Computed values

| Formula | Symmetry | System | Theory | Remark | ΔE_sub [eV] |
|---|---|---|---|---|---|
| tetragonal ordered In0.8Al0.2P0.2As0.8 | I-4m2 | substitutional Si on the As site (Si_{As}) (next to 2 Al and 2 In), 1/12 substitution | PET-OMAD-S (machine-learned potential) | - | 1.45 |
| orthorhombic BaCaZnS3 | Cmcm | substitutional Ga on the Zn site (Ga_{Zn}), 1/6 substitution | AM05 | doubtful: it includes the strain energy of another functional's geometry | 0.99 |
| orthorhombic BaMg2S3 | Immm | substitutional Te on the S site (Te_{S}) (6-fold site), 1/27 substitution | r²SCAN | - | 1.45 |
| keithconnite (Pd20Te7) | - | substitutional Mo on the Pd site (Mo_{Pd}) (site 1 of 4), 1/20 substitution | HSE06 | - | 2.00 |